Crystal  Space group  System  Method  Remark  Result
a free-standing (-111) film of 5 cation layers cut from monoclinic (P21/c) ZrO2  -  at -3% biaxial strain, bare  r2SCAN+rVV10  this method missed its lab check  bulk-referenced out-of-plane strain between cation planes 1 and 2 (labeled from the surface, two-face average) 0.2 %; bulk-referenced out-of-plane strain between cation planes 2 and 3 (labeled from the surface, two-face average) 0.1 %
wurtzite Al<sub>0.67</sub>Sc<sub>0.33</sub>N(0001) capacitor with short-circuited Al(111) electrodes  -  8 cation planes thick, ordered alloy with zigzag chains of the rarer cation, fcc Al strained to fit the film, abrupt single-domain model, with 1/3 H added for each outermost cation at its top interface, polarized away from the top interface  RPBE on r2SCAN+rVV10 geometries  not checked against measurements; an electrode reconstructed; an electrode reconstructed in the reference capacitor; includes any change in the interface's reconstruction  energy change from the stoichiometric interface (relative to H2 at 0 K, uncorrected) 0.28 eV per H added
a 5-layer stack of WS2 in AbA CaC AcA BaB AbA stacking  -  sites lettered from the bottom, anions in capitals  optB86b-vdW  not checked against measurements  site-averaged electrostatic potential difference φ_2 − φ_1 (layers indexed bottom to top) 63.7 mV; site-averaged electrostatic potential difference φ_3 − φ_2 (layers indexed bottom to top) 0.7 mV; site-averaged electrostatic potential difference φ_4 − φ_3 (layers indexed bottom to top) 56.9 mV; site-averaged electrostatic potential difference φ_5 − φ_4 (layers indexed bottom to top) -7.3 mV
amorphous SiO<sub>2</sub> surface bearing 4.1 OH groups per nm²  -  reaction O-H* + O-SiH2(NEt2)* → (O)2SiH2* + HNEt2 (later ligand exchange; following O-H* + SiH2(NEt2)2 → O-SiH2(NEt2)* + HNEt2; the grafted Si is bonded to one O of the surface), surface cell area 1.45 nm²  HSE06-D3(BJ)//r2SCAN+rVV10  not checked against measurements; may be largely strain; one patch of a glass that a learned potential made  reaction energy to the separated products 0.33 eV; reaction energy with products still adsorbed -0.25 eV; energy needed to release the adsorbed product into the gas phase 0.58 eV
gaseous RuOCl4⁺  -  doublet, rearranged, cation of: tetrachlorooxoruthenium  ωB97X-D3(BJ)  -  Hirshfeld charge on Ru 0.73 e; Hirshfeld charge on O -0.11 e; min. signed Hirshfeld charge on one Cl atom -0.04 e; Hirshfeld charge of the most positive chlorine atom 0.26 e; Ru Hirshfeld spin population 0.59; O Hirshfeld spin population 0.17
gas-phase electron-impact dissociative ionization e + WBr5 → WBr4⁺ + Br + 2e  -  -  PBE0-D3(BJ)//ωB97X-D3(BJ)  not checked against measurements  minimum energy thermochemically required for the reaction at 0 K 9.87 eV
Ta at the coincidence interface of Mo(110) with N-terminated WC-type TaN(0001)  -  most stable site, one solute atom per 1.05 nm², matched at 15:14 surface cells, rotated by 0.4°, TaN strained by 1.4% and -0.7%  r²SCAN  an idealized interface, with no sites tried inside the TaN  shortest Ta–N interatomic distance involving the solute 2.16 Å; shortest Ta–Mo interatomic distance involving the solute 2.67 Å; r<sub>min</sub>(Ta–Ta) measured from the solute 2.85 Å; Bader charge on the Ta solute atom 1.34 e; V<sub>Voronoi</sub> of the Ta solute 13.9 Å^3
C<sub>2</sub>H<sub>5</sub>* → CH<sub>3</sub>* + CH<sub>2</sub>* on Si-terminated NiSi<sub>2</sub>(111)  -  -  r2SCAN+rVV10//rev-vdW-DF2  the same calculation in rev-vdW-DF2 missed its lab check  activation energy (E<sub>a</sub>) relative to the adsorbed reactant state 2.78 eV
GaP  -  N interstitial, most stable configuration on the diffusion path  HSE  not checked against measurements  lowest principal value of the elastic dipole tensor for q = -1, E<sub>F</sub> = E<sub>VBM</sub> (positive = expansive) 0.7 eV; median eigenvalue of P<sub>ij</sub> for q = -1 and E<sub>F</sub> = E<sub>v</sub> (positive = lattice expansion) 3.9 eV; maximum principal elastic dipole, charge -1, E<sub>F</sub> − E<sub>VBM</sub> = 0 (positive for expansion) 11.7 eV
elementary step NH<sub>3</sub>* + O* → NH<sub>2</sub>* + OH* on Mo(321)  -  -  r2SCAN+rVV10//rev-vdW-DF2  not checked against measurements  reaction energy for separately adsorbed reactants and products -0.62 eV
short-circuited NiAl/PbTiO<sub>3</sub>/NiAl (001) heterostructure with Ni-terminated NiAl and with PbTiO<sub>3</sub> in the tetragonal P4mm phase  -  17 cation planes thick, ending in TiO2, CsCl-type NiAl strained to fit the film, abrupt single-domain model, at the interface that the polarization points away from  r2SCAN+rVV10  not checked against measurements  height of the first electrode layer above the film's outermost cations 2.17 Å; buckling of the first electrode layer 0.00 Å; electrode Bader charge (half nearest the interface) 2.44 e/nm²; avg. Bader charge, outermost film O -1.19 e; maximum protrusion of film oxygen beyond the film's outermost cations 0.28 Å
AlH(CH3)2 adsorbed on Al-terminated RuAl(100) precovered with 22.3 Ru per nm²  -  1.07 nm² cell  rev-vdW-DF2  a bond is so stretched that an adsorbate may be little more than its pieces; the program warned about an electronic state; an adsorbed state may be short-lived; it may split as it lands; the layer is metastable  net QTAIM charge on the adsorbate 0.75 e; adsorption-induced work function shift Δφ -0.74 eV; highest harmonic vibrational frequency of the adsorbate 3040 cm^-1
one Ir atom on free-standing pristine graphene, at 4% biaxial tension  -  -  rev-vdW-DF2 on r2SCAN+rVV10 geometries  not checked against measurements  activation energy for penetration of the sheet from the site where it lands 4.97 eV
vacant O site near the boundary between non-crystalline HfO<sub>2</sub> and non-crystalline InGa<sub>3</sub>Zn<sub>2</sub>O<sub>8</sub>  -  0.7 Å into the amorphous InGa3Zn2O8 from interface 2, total charge +1, reaction: H in the O vacancy → the vacancy + H on a nearby anion  r2SCAN + harmonic transition-state theory  one path at one site in one model; may include a change elsewhere in the stack; only H's modes are counted; no tunnelling; not checked against measurements  factor by which the forward reaction is faster with hydrogen than with deuterium at 125 °C 1.7; factor by which the forward reaction is faster with hydrogen than with deuterium at 400 °C 1.5
Br-adsorbed Pt(111) (θ = 1.2 Br/nm², initially adsorbate-free surface)  -  removal of one surface atom as Pt(g), surface unit cell of 0.80 nm²  RPBE//r2SCAN+rVV10  not checked against measurements; an upper bound; r2SCAN+rVV10's magnetism here may be an artefact  removal energy at the easiest site found, with any ligands taken from the surface 5.40 eV
[CdF(H<sub>2</sub>O)<sub>5</sub>]⁺(aq)  -  octahedrally coordinated, singlet spin state  B3LYP-D4/C-PCM with 12 explicit outer waters  -  average Cd–F bond length 2.253 Å; ⟨r(Cd–OH2)⟩ 2.358 Å; number of solute–H···OH₂ hydrogen bonds to the outer waters 10; number of HOH···solute hydrogen bonds from the outer waters 6
amorphous mixed oxide of indium, gallium and zinc in the atomic proportions 1:3:6  -  Zn atom (bonded to 5 O; 3.36 Å from the defect) at an O vacancy holding one H (charge +1; as H on metal; the missing O was bonded to 1 In, 2 Ga and 1 Zn; nearest metals Ga at 1.8 Å, Zn at 1.9 Å, In at 2.6 Å, Ga at 2.9 Å and Ga at 3.3 Å)  r²SCAN  not checked against measurements; a learned potential made the glass; includes a lasting rearrangement of the glass; without the cell's charged background, about 0.2 eV higher per unit of positive charge; with the core hole its sign may differ  initial-state Zn 1s binding energy relative to the average for zinc in the defect-free film -0.29 eV; Zn 1s binding energy shift without final-state effects, relative to the same atom in the absence of the defect 0.13 eV
isolated He⁰–N⁰ atom pair  -  pair energy minus the sum of the isolated-atom energies, lowest state found  scalar-relativistic CCSD(T)  not checked against measurements  interaction energy at a separation of 0.6 Å 21.92 eV; interaction energy at a separation of 0.7 Å 12.52 eV; interaction energy at a separation of 0.8 Å 8.022 eV; interaction energy at a separation of 0.9 Å 5.854 eV; interaction energy at a separation of 1 Å 4.765 eV; interaction energy at a separation of 1.1 Å 4.169 eV
the 180° domain wall on (21-30) in wurtzite Al0.083Ga0.917N  -  an IDB* with a kink every 2½ cells, whose step moves those kinks, one random arrangement of 216 sites  r2SCAN+rVV10  -  l<sub>av</sub>(Al), domain interior 1.893 Å; l<sub>av</sub>(Ga), domain interior 1.944 Å; mean Al bond length at the domain wall 1.886 Å; mean Ga bond length at the domain wall 1.938 Å
interstitial H near the a-SiO<sub>2</sub>/a-InGaZnO<sub>4</sub> interface (model 2)  -  1.5 Å from interface 1 in a-SiO<sub>2</sub>, bonded to 1 O for q = +1 and to 1 O for q = -1  HSE  one site in one model; one charge is only metastable; the H stays a proton, with its electrons on the stack's own atoms; its depth differs with its charge; this method missed its lab check; includes rebonding  optical (vertical) transition level ε<sub>opt</sub>(0→+1) with respect to the valence band maximum of amorphous InGaZnO<sub>4</sub> 1.36 eV; E<sub>rel</sub> (q: 0 → +1, after the vertical transition) 2.79 eV; total mass-weighted displacement, +1/0 13.1 amu^½ Å
Mo(NH)(OH)Cl(ad) → Mo(NH)(OH)(ad) + Cl(ad) on β-Mo<sub>2</sub>N(001) (Mo/N-terminated)  -  -  optB88-vdW//rev-vdW-DF2  this method puts whole depositions too far uphill  reaction energy for separately adsorbed reactants and products -0.26 eV
Σ85 (920)[001] symmetric tilt grain boundary in fcc Cu  -  -  r²SCAN  -  minimum Cu–Cu separation 2.31 Å
interstitial hydrogen in amorphous InGaZnO<sub>4</sub> quenched at 270 K/ps  -  q = +1, hydroxyl, r(O–Ga) = 1.87 Å, r(O–In) = 2.26 Å, r(H···O) = 1.79 Å for the next-nearest O  r²SCAN  a learned potential made the glass; this method's wavenumbers just missed their lab check  ω(O-H), harmonic stretch 3350 cm^-1; O-H bond length 0.983 Å; Bader net charge on hydrogen 0.61 e
β-Si<sub>3</sub>N<sub>4</sub>(0001) terminated with 6.0 NH<sub>2</sub>/nm² and 6.0 NH/nm²  -  etch step (*N)2(*NH)Si(NH2) + FNO(g) → (*N)2(*NH)SiF + NH2(NO)(g) (FNO replacing NH2), surface unit cell of 1.50 nm²  HSE06-D3(BJ)//r2SCAN+rVV10 with a CCSD(T) cluster correction  not checked against measurements  reactant adsorption energy before reaction (negative means binding) -0.11 eV; energy of reaction between the separated reactants and the separated products -1.57 eV; reaction energy before product desorption, relative to the separated reactants -2.08 eV; energy of the desorbed gaseous product relative to its adsorbed state 0.52 eV
gas-phase reaction SnH3(iPr) → SnH4 + propene  -  -  transition-state theory on ωB97M-V//PBE0-D3(BJ)  not checked against measurements  log10 k∞ (s⁻¹) at 200 °C -25.0; log10 k∞ (s⁻¹) at 300 °C -18.3; log10 k∞ (s⁻¹) at 400 °C -13.5
aqueous cleavage of the Si-C bond of Si(OH)2-CH2 in the ring Si(OH)2CH2(SiH2CH2)2 (a cluster model of SiC or SiCO) by F⁻  -  1 M etchant, 3 more waters treated explicitly, associative channel  B3LYP-D4/C-PCM  this method missed its lab check  free energy difference at 25 °C between the two points that fix the ωB97M-V barrier (upper minus lower) 165.8 kJ mol⁻¹
*NH<sub>3</sub> → *NH<sub>2</sub> + *H on NH*-precovered Ir(111), 5.8 NH* nm⁻²  -  1.03 nm² surface supercell  harmonic transition-state theory on optB88-vdW//rev-vdW-DF2  the same calculation in rev-vdW-DF2 missed its lab check on clean surfaces' barriers  log10(k<sub>f</sub>/s⁻¹) at 200 °C 3.2; log10(k<sub>f</sub>/s⁻¹) at 300 °C 4.8; log10(k<sub>f</sub>/s⁻¹) at 400 °C 6.0; log10 k<sub>b</sub> (s⁻¹ per site, unit coverages) at 300 °C 7.9; log₁₀ of the reaction probability per gas-surface collision at 300 °C, without blocking by the layer -6.4
wet-etch step in which aqueous HF<sub>2</sub>⁻ breaks the W-O bond of the WO<sub>3</sub> cluster model WO<sub>2</sub>(OH)-OWO<sub>2</sub>OH  -  microsolvated by 3 extra waters, 1 mol/L etchant, metal binds the entering ligand first  PBE0-D3(BJ)/SMD//B3LYP-D4  this method missed its lab check; in ωB97M-V/SMD it lies below a neighboring minimum, so is no barrier from that side; includes the metal's uptake of water; the metal may hold too few waters; forms with a further bridge, which can be much lower, were left out  ΔG of TS1 for W-F bond formation at 25 °C with respect to the separate reactants -27.2 kJ mol⁻¹; G(TS3, W-O breaking) − ΣG(isolated reactants) at 25 °C -39.2 kJ mol⁻¹
amorphous Al<sub>2</sub>O<sub>3</sub> film between (0001)-oriented ruthenium electrodes  -  model's 4 Al atoms bonded to three O and two Ru in the amorphous Al2O3 in a stack  PBEsol on r2SCAN geometries  atoms' shifts narrowly missed their lab check; one small model of the interface; the stack has a lower, rebuilt form; the shift's zero is unsure by a few tenths of an eV; the frozen core made Al's shifts 12% off in test molecules  mean aluminum 2p core-level binding-energy shift (initial state) from the average over the amorphous Al<sub>2</sub>O<sub>3</sub> region 3 to 5.5 Å from the metal 0.05 eV; lowest aluminum 2p core-level binding-energy shift (initial state) from the average over the amorphous Al<sub>2</sub>O<sub>3</sub> region 3 to 5.5 Å from the metal -0.01 eV; highest Al 2p binding energy shift in the initial-state approximation, relative to the average binding energy in amorphous Al<sub>2</sub>O<sub>3</sub> at 3–5.5 Å from the metal 0.09 eV
Ti<sub>5</sub>Si<sub>3</sub>  P6<sub>3</sub>/mcm, #193  (10-10) slab, outer planes as cut: Ti2Si2/Ti2/Ti2/Si2 at depths of 0.0/1.6/2.2/2.5 Å  r2SCAN+rVV10//rev-vdW-DF2  not checked against measurements  specific surface energy (at mid-range chemical potentials) 2.53 J/m^2
4H-SiC  P6<sub>3</sub>mc, #186  O–P defect pair (O<sub>i</sub>–P<sub>Si</sub>), 4H polytype, charge -1, on the Si site with 4 C at 1.88 to 1.89 Å, atom: P with 1 O at 1.77 Å and 4 C at 1.88 to 1.92 Å, part of the defect  HSE06 ΔSCF on r2SCAN geometries  such values missed their lab check, which had only other elements  P 2p core-level binding energy shift relative to substitutional P on the Si site in charge state +1 -0.94 eV
hydroxylated wurtzite ZnO(0001), with 5.6 bridging OH per nm²  -  surface O atom (bonded to H and Zn, and to Zn of the adsorbate; 0.6 Å above the adsorbate-free surface's top heavy atom) beside the adsorbed product of the step O-H* + ZnEt2 → O-ZnEt* + C2H6, coverage 0.92 per nm²  r2SCAN on r2SCAN+rVV10 geometries  the slab has an unscreened polarization field; the product may have lower forms  ground-state q<sub>Bader</sub>(O) -1.27 e; atoms-in-molecules (AIM) charge on O with the core vacancy present and its charge counted -0.80 e